Calculated properties

With PBEsol, we obtain for Si substituting for C in Hf2CN in R3m (1 in 7) an energy of substitution of 1.95 eV.